Relaxed structures from a DFT study of Ta on Si's site at the C core of the 90° Shockley partial in SiC (F-43m)

They can include metastable forms and reference structures, such as a clean host or a free molecule. Learned potentials proposed many of the starting structures, and made any amorphous part.

The defect in the dipole's cell (C288Si287Ta, net moment 1 μB), relaxed in r2SCAN:
576
Lattice="15.0888 -15.1411 0.0158 16.9147 15.1411 -0.0209 0 0 12.3218" pbc="T T T"
Si 17.462 -12.302 0.017
C 12.051 -10.417 0.01
C 17.402 -10.416 0.019
Si 13.83 -9.783 0.014
C 8.433 -7.882 0.019
C 13.817 -7.884 0.008
C 19.154 -7.871 0.014
Si 20.921 -7.251 0.007
Si 10.223 -7.24 0.012
Si 15.597 -7.247 0.049
C 15.643 -5.361 0.007
C 20.93 -5.38 0.007
Si 22.703 -4.783 0.023
Si 6.599 -4.695 0.011
Si 12.081 -4.708 0.007
Si 17.434 -4.725 0.007
C 22.754 -2.899 0.024
C 27.845 -2.918 0.008
C 6.525 -2.804 0.006
C 12.194 -2.821 0.002
C 17.538 -2.841 0.001
Si 2.875 -2.199 0.011
Si 14.029 -2.182 0.011
C 2.616 -0.311 0.032
C 14.295 -0.305 0.006
Si 0.81 0.314 0.005
Si 6.053 0.358 0.016
C 16.281 2.216 -0.001
C 27.265 2.156 0.005
Si 18.082 2.846 -0.005
Si 29.039 2.825 -0.006
Si 12.827 2.899 0
C 18.155 4.737 0.001
C 23.546 4.683 0.029
C 12.869 4.765 0.005
Si 25.345 5.331 0.006
Si 14.632 5.378 0.003
Si 19.95 5.356 0.005
C 9.342 7.241 -0.003
C 14.637 7.256 0.006
C 19.966 7.255 0.002
Si 11.107 7.851 0.019
Si 16.402 7.887 0
Si 21.754 7.888 0.007
C 11.082 9.714 0.047
C 16.363 9.775 -0.004
C 21.731 9.79 -0.004
Si 12.828 10.353 0.006
Si 18.128 10.407 -0.007
C 18.03 12.297 -0.015
Si 14.47 12.905 -0.017
Si 10.917 0.499 0.138
Si 23.54 2.757 0.066
Si 24.523 -2.323 0.171
C 25.057 -0.5 0.607
Si 8.817 0.503 1.165
C 26.591 -0.495 1.317
C 9.409 -2.733 1.449
C 13.051 -12.937 1.546
C 14.737 -10.408 1.549
C 20.034 -10.37 1.532
C 11.124 -7.887 1.548
C 21.783 -7.883 1.541
Si 18.266 -7.247 1.549
C 12.963 -5.352 1.548
C 18.291 -5.368 1.544
C 7.547 -5.297 1.548
Si 9.363 -4.659 1.51
Si 20.068 -4.749 1.546
C 20.149 -2.867 1.54
C 14.878 -2.832 1.549
Si 16.696 -2.198 1.54
Si 11.336 -2.148 1.528
C 22.172 -0.38 1.49
C 16.938 -0.315 1.526
Si 18.762 0.315 1.498
Si 30.172 0.309 1.511
C 3.264 2.221 1.536
C 13.65 2.224 1.542
C 18.962 2.203 1.528
C 8.451 2.317 1.465
Si 20.794 2.806 1.533
Si 4.986 2.899 1.517
Si 10.204 2.946 1.524
Si 15.428 2.853 1.541
C 15.497 4.739 1.542
C 20.846 4.711 1.543
C 26.241 4.666 1.539
C 10.222 4.795 1.538
Si 6.702 5.401 1.508
Si 11.992 5.381 1.544
Si 17.276 5.369 1.541
C 17.291 7.261 1.541
C 22.663 7.253 1.55
Si 13.75 7.872 1.547
Si 19.071 7.891 1.54
C 13.714 9.749 1.549
C 19.041 9.787 1.536
Si 15.463 10.394 1.536
Si 20.82 10.429 1.535
C 15.371 12.279 1.524
Si 17.109 12.927 1.524
C 16.886 14.819 1.519
Si 14.813 -12.3 1.551
Si 11.125 -9.805 1.553
Si 16.506 -9.777 1.552
C 16.493 -7.887 1.559
Si 12.919 -7.25 1.554
Si 23.553 -7.293 1.551
Si 7.537 -7.23 1.56
C 23.544 -5.445 1.559
Si 25.293 -4.838 1.626
Si 14.766 -4.72 1.552
C 3.825 -2.814 1.555
Si 21.924 -2.269 1.554
Si 26.965 -2.331 1.555
Si 5.611 -2.147 1.568
C 5.338 -0.259 1.613
C 11.759 -0.297 1.59
Si 3.483 0.336 1.565
Si 13.503 0.335 1.561
Si 26.265 2.726 1.553
Si 22.651 5.33 1.568
C 11.991 7.244 1.556
C 25.264 -2.995 1.715
C 24.383 2.108 1.657
Si 23.919 0.233 1.869
C 9.094 -0.277 2.893
Si 8.6 -2.104 3.021
C 29.278 -0.338 3.011
Si 21.34 0.271 3.019
Si 27.4 0.263 2.963
Si 7.583 2.945 3.014
C 7.583 4.8 3.042
C 15.715 -12.928 3.089
Si 17.467 -12.293 3.092
C 12.048 -10.423 3.088
C 17.398 -10.406 3.087
Si 13.83 -9.783 3.087
Si 19.153 -9.762 3.081
C 8.438 -7.884 3.096
C 13.82 -7.888 3.086
C 19.135 -7.89 3.082
Si 15.602 -7.252 3.085
Si 20.901 -7.272 3.08
Si 10.229 -7.229 3.084
C 15.643 -5.364 3.084
C 20.903 -5.416 3.085
C 10.254 -5.303 3.071
Si 22.67 -4.844 3.092
Si 12.075 -4.7 3.086
Si 17.43 -4.729 3.083
Si 6.65 -4.637 3.093
C 22.676 -3.018 3.089
C 27.849 -2.904 3.102
C 12.163 -2.804 3.096
C 17.535 -2.846 3.08
C 6.645 -2.67 3.092
Si 2.867 -2.202 3.088
Si 14.023 -2.185 3.09
Si 19.325 -2.219 3.077
C 2.623 -0.311 3.087
C 14.299 -0.305 3.111
C 19.547 -0.333 3.056
Si 0.823 0.318 3.07
Si 10.868 0.349 3.091
Si 16.107 0.326 3.086
C 11.017 2.239 3.06
C 16.288 2.214 3.078
C 21.659 2.159 3.096
C 27.242 2.162 3.065
C 5.826 2.349 3.068
Si 18.088 2.843 3.073
Si 29.029 2.817 3.06
Si 12.793 2.858 3.076
C 12.848 4.738 3.083
C 18.16 4.737 3.078
C 23.545 4.682 3.128
Si 25.347 5.328 3.086
Si 9.347 5.398 3.074
Si 14.621 5.364 3.082
Si 19.956 5.359 3.082
C 14.63 7.245 3.085
C 9.343 7.252 3.082
C 19.975 7.265 3.08
Si 11.112 7.847 3.102
Si 16.397 7.882 3.081
Si 21.768 7.905 3.085
C 11.092 9.699 3.129
C 16.36 9.77 3.077
C 21.761 9.829 3.075
Si 12.828 10.357 3.094
Si 18.124 10.404 3.074
C 18.025 12.294 3.064
Si 14.465 12.914 3.056
Si 6.017 0.497 3.215
Si 23.53 2.758 3.185
Si 24.357 -2.347 3.268
C 23.846 -0.514 3.731
Si 8.11 0.509 4.251
C 22.306 -0.5 4.404
C 26.734 -0.382 4.548
C 8.44 2.319 4.55
C 13.037 -12.94 4.622
Si 14.807 -12.305 4.627
C 14.734 -10.412 4.628
C 20.033 -10.366 4.628
Si 11.143 -9.782 4.628
Si 16.503 -9.78 4.622
C 11.134 -7.874 4.622
C 16.49 -7.89 4.612
C 21.785 -7.881 4.618
Si 18.263 -7.251 4.617
Si 23.553 -7.283 4.636
Si 7.536 -7.232 4.635
Si 12.924 -7.245 4.618
C 12.968 -5.352 4.621
C 18.286 -5.375 4.623
C 23.546 -5.429 4.644
C 7.547 -5.301 4.632
Si 20.062 -4.762 4.622
Si 9.36 -4.662 4.621
Si 14.769 -4.72 4.618
C 20.135 -2.89 4.62
C 3.807 -2.833 4.623
C 14.884 -2.837 4.623
C 9.401 -2.735 4.619
Si 21.906 -2.326 4.611
Si 26.96 -2.274 4.632
Si 11.294 -2.15 4.65
Si 16.698 -2.198 4.62
Si 5.576 -2.148 4.628
C 16.941 -0.316 4.621
Si 3.421 0.328 4.645
Si 13.439 0.346 4.645
Si 18.743 0.319 4.603
Si 30.152 0.306 4.57
C 3.258 2.221 4.619
C 13.638 2.226 4.62
C 18.951 2.208 4.617
Si 15.426 2.849 4.617
Si 20.774 2.821 4.621
Si 26.335 2.806 4.637
Si 4.982 2.905 4.619
Si 10.198 2.901 4.598
C 15.495 4.737 4.621
C 20.839 4.722 4.627
C 26.276 4.71 4.622
C 10.218 4.767 4.609
Si 22.644 5.341 4.648
Si 6.704 5.399 4.592
Si 11.987 5.37 4.626
Si 17.276 5.366 4.619
C 11.989 7.236 4.638
C 17.29 7.257 4.62
C 22.66 7.259 4.629
Si 13.75 7.866 4.627
Si 19.069 7.886 4.62
C 13.717 9.741 4.628
C 19.037 9.78 4.614
Si 15.463 10.394 4.616
Si 20.815 10.42 4.614
C 15.369 12.285 4.602
Si 17.11 12.928 4.601
C 16.888 14.822 4.583
Si 25.302 -4.826 4.683
C 25.278 -2.975 4.74
C 5.165 -0.285 4.681
C 11.577 -0.267 4.694
C 24.555 2.141 4.741
Si 24.987 0.259 4.954
C 7.827 -0.284 5.961
Si 21.513 0.262 6.048
Si 15.597 -7.246 6.124
C 10.267 -5.329 6.149
Si 8.32 -2.138 6.093
C 19.636 -0.335 6.102
C 29.36 -0.342 6.125
Si 27.565 0.261 6.081
C 21.69 2.16 6.137
C 5.876 2.255 6.144
Si 7.591 2.932 6.102
C 7.581 4.789 6.128
Si 9.348 5.386 6.148
C 18.03 12.297 6.146
Si 14.47 12.904 6.143
C 15.709 -12.932 6.169
Si 17.462 -12.302 6.166
C 12.051 -10.417 6.171
C 17.402 -10.415 6.156
Si 13.83 -9.783 6.166
Si 19.155 -9.747 6.159
C 8.433 -7.882 6.174
C 13.817 -7.884 6.165
C 19.154 -7.871 6.151
Si 20.922 -7.251 6.156
Si 10.223 -7.24 6.155
C 15.643 -5.361 6.164
C 20.93 -5.379 6.165
Si 22.703 -4.783 6.182
Si 6.599 -4.695 6.172
Si 12.081 -4.708 6.156
Si 17.434 -4.724 6.16
C 22.754 -2.899 6.184
C 27.845 -2.918 6.168
C 6.525 -2.804 6.167
C 12.194 -2.821 6.16
C 17.538 -2.841 6.162
Si 2.875 -2.199 6.172
Si 14.029 -2.182 6.154
Si 19.338 -2.215 6.152
C 2.616 -0.311 6.192
C 14.294 -0.305 6.161
Si 0.81 0.315 6.164
Si 16.095 0.33 6.151
Si 6.053 0.358 6.177
C 16.281 2.216 6.158
C 27.265 2.156 6.166
C 11.074 2.345 6.154
Si 18.082 2.846 6.155
Si 23.54 2.757 6.225
Si 29.04 2.825 6.153
Si 12.827 2.899 6.16
C 18.155 4.737 6.161
C 23.546 4.683 6.189
C 12.869 4.765 6.166
Si 25.345 5.331 6.164
Si 14.632 5.378 6.163
Si 19.95 5.356 6.165
C 9.342 7.241 6.158
C 14.637 7.256 6.167
C 19.966 7.255 6.163
Si 11.107 7.851 6.18
Si 16.402 7.887 6.161
Si 21.754 7.888 6.167
C 11.082 9.714 6.208
C 16.363 9.775 6.157
C 21.731 9.79 6.157
Si 12.828 10.353 6.166
Si 18.128 10.407 6.154
Si 24.523 -2.323 6.331
Si 10.917 0.499 6.299
C 25.057 -0.5 6.767
Si 8.817 0.503 7.327
C 26.59 -0.496 7.477
C 16.552 -7.929 7.608
C 9.41 -2.734 7.61
C 8.451 2.318 7.627
C 13.049 -12.941 7.707
Si 14.811 -12.31 7.709
C 14.735 -10.413 7.709
C 20.032 -10.368 7.69
Si 11.118 -9.811 7.708
Si 16.516 -9.818 7.692
C 11.104 -7.891 7.698
C 21.78 -7.882 7.697
Si 23.552 -7.293 7.71
Si 7.538 -7.231 7.718
Si 12.883 -7.248 7.681
Si 18.307 -7.242 7.689
C 12.96 -5.351 7.706
C 18.296 -5.364 7.703
C 23.543 -5.445 7.719
C 7.548 -5.298 7.708
Si 9.364 -4.66 7.669
Si 14.752 -4.69 7.678
Si 20.076 -4.744 7.704
C 20.152 -2.864 7.7
C 3.825 -2.814 7.716
C 14.875 -2.814 7.699
Si 21.927 -2.268 7.714
Si 26.965 -2.332 7.715
Si 16.699 -2.189 7.696
Si 5.611 -2.146 7.729
Si 11.337 -2.149 7.686
C 22.173 -0.379 7.65
C 16.939 -0.31 7.686
Si 3.483 0.337 7.724
Si 13.504 0.334 7.719
Si 18.763 0.318 7.658
Si 30.171 0.305 7.671
C 3.263 2.223 7.693
C 13.65 2.223 7.702
C 18.963 2.204 7.689
Si 26.262 2.723 7.712
Si 20.794 2.808 7.694
Si 4.986 2.9 7.676
Si 10.204 2.946 7.686
Si 15.429 2.852 7.701
C 15.497 4.739 7.703
C 20.847 4.712 7.704
C 26.237 4.663 7.699
C 10.221 4.795 7.699
Si 22.651 5.33 7.728
Si 6.701 5.401 7.668
Si 11.992 5.381 7.706
Si 17.277 5.369 7.702
C 11.99 7.244 7.717
C 17.291 7.261 7.702
C 22.664 7.253 7.71
Si 13.75 7.872 7.708
Si 19.071 7.891 7.701
C 13.714 9.749 7.71
C 19.041 9.787 7.697
Si 15.463 10.393 7.697
Si 20.821 10.43 7.696
C 15.37 12.279 7.684
Si 17.109 12.926 7.684
C 16.886 14.818 7.679
Si 25.293 -4.838 7.786
C 5.337 -0.259 7.774
C 11.76 -0.298 7.75
C 24.381 2.108 7.817
C 25.264 -2.995 7.876
Si 23.92 0.233 8.029
C 9.095 -0.278 9.054
Si 27.397 0.258 9.124
C 15.715 -12.931 9.25
C 12.03 -10.443 9.25
C 17.398 -10.41 9.248
Si 13.806 -9.83 9.249
Si 19.157 -9.765 9.242
C 13.689 -7.934 9.247
C 19.138 -7.889 9.243
Ta 15.596 -7.251 9.246
Si 20.908 -7.271 9.241
Si 10.222 -7.23 9.245
C 20.905 -5.414 9.246
C 10.254 -5.305 9.232
C 15.649 -5.232 9.245
Si 12.072 -4.699 9.247
Si 17.466 -4.692 9.244
C 17.547 -2.823 9.241
Si 2.867 -2.202 9.249
Si 19.336 -2.207 9.238
Si 8.602 -2.105 9.182
C 2.624 -0.31 9.248
C 19.551 -0.326 9.217
C 29.277 -0.339 9.172
Si 0.823 0.315 9.231
Si 16.107 0.329 9.246
Si 21.343 0.274 9.18
C 11.018 2.238 9.221
C 16.288 2.216 9.239
C 27.235 2.155 9.225
C 5.824 2.35 9.229
Si 18.089 2.844 9.234
Si 29.02 2.801 9.221
Si 7.581 2.946 9.175
Si 12.793 2.856 9.237
C 12.848 4.737 9.244
C 18.161 4.738 9.239
C 7.581 4.801 9.203
Si 25.345 5.326 9.247
Si 9.346 5.399 9.234
Si 14.621 5.363 9.243
Si 19.957 5.359 9.243
C 14.63 7.245 9.246
C 9.34 7.252 9.243
C 19.976 7.266 9.241
Si 16.397 7.882 9.242
Si 21.769 7.905 9.246
C 16.36 9.77 9.238
C 21.762 9.829 9.236
Si 18.124 10.405 9.235
C 18.026 12.294 9.225
Si 14.465 12.913 9.217
Si 17.468 -12.301 9.253
C 8.435 -7.885 9.257
Si 22.673 -4.843 9.253
Si 6.651 -4.638 9.254
C 22.677 -3.018 9.25
C 27.848 -2.905 9.263
C 12.165 -2.804 9.257
C 6.646 -2.67 9.252
Si 14.022 -2.179 9.251
C 14.3 -0.303 9.272
Si 10.869 0.348 9.252
C 21.66 2.16 9.257
Si 23.529 2.758 9.346
C 23.544 4.682 9.289
Si 11.11 7.847 9.263
C 11.091 9.699 9.29
Si 12.827 10.356 9.255
Si 24.358 -2.347 9.428
Si 6.017 0.498 9.376
C 23.847 -0.514 9.891
Si 8.11 0.509 10.411
C 22.307 -0.499 10.565
C 26.733 -0.384 10.71
Si 30.151 0.302 10.732
C 8.44 2.32 10.71
C 16.888 14.821 10.745
C 13.035 -12.944 10.783
Si 14.805 -12.315 10.79
C 14.731 -10.417 10.79
C 20.031 -10.365 10.792
Si 11.136 -9.788 10.795
Si 16.514 -9.822 10.804
C 11.114 -7.878 10.794
C 21.782 -7.88 10.783
Si 23.552 -7.283 10.799
Si 7.538 -7.232 10.799
Si 12.888 -7.243 10.814
Si 18.304 -7.246 10.799
C 12.965 -5.351 10.784
C 18.29 -5.371 10.786
C 23.545 -5.428 10.806
C 7.548 -5.302 10.794
Si 20.07 -4.758 10.786
Si 25.302 -4.827 10.845
Si 9.361 -4.663 10.784
Si 14.755 -4.69 10.814
C 20.138 -2.887 10.782
C 3.807 -2.832 10.784
C 14.882 -2.819 10.794
C 9.403 -2.736 10.78
Si 21.909 -2.324 10.773
Si 26.959 -2.275 10.794
Si 11.295 -2.151 10.813
Si 16.701 -2.19 10.786
Si 5.576 -2.147 10.789
C 5.165 -0.284 10.842
C 16.942 -0.311 10.783
Si 3.421 0.328 10.807
Si 13.44 0.345 10.808
Si 18.744 0.322 10.765
C 3.256 2.224 10.784
C 13.639 2.225 10.782
C 18.951 2.209 10.778
Si 15.426 2.849 10.778
Si 20.775 2.822 10.782
Si 26.332 2.803 10.799
Si 4.981 2.905 10.781
Si 10.198 2.9 10.759
C 15.495 4.737 10.782
C 20.84 4.722 10.788
C 26.272 4.708 10.783
C 10.217 4.767 10.77
Si 22.645 5.341 10.81
Si 6.703 5.399 10.755
Si 11.986 5.37 10.787
Si 17.276 5.366 10.78
C 11.988 7.236 10.799
C 17.29 7.257 10.781
C 22.662 7.259 10.791
Si 13.749 7.866 10.788
Si 19.07 7.886 10.781
C 13.716 9.741 10.789
C 19.037 9.78 10.774
Si 15.462 10.394 10.777
Si 20.815 10.42 10.775
C 15.369 12.285 10.763
Si 17.11 12.928 10.763
C 16.548 -7.933 10.885
C 25.278 -2.975 10.901
C 11.578 -0.268 10.855
C 24.554 2.14 10.903
Si 24.987 0.258 11.116
C 7.826 -0.284 12.121
Si 21.513 0.263 12.21
Si 27.565 0.261 12.243
C 15.709 -12.932 12.332
Si 19.155 -9.747 12.328
C 10.267 -5.329 12.314
Si 19.338 -2.215 12.314
Si 8.32 -2.138 12.254
C 19.636 -0.335 12.264
C 29.36 -0.342 12.288
Si 16.095 0.33 12.315
C 21.69 2.16 12.299
C 5.876 2.255 12.305
C 11.074 2.345 12.314
Si 7.591 2.932 12.263
C 7.58 4.789 12.289
Si 9.348 5.386 12.309
